{"formula": "Ta2ReTe2", "sg": "I4/mmm", "xc": "r²SCAN+rVV10", "atomic volume [A^3/atom]": 21.8}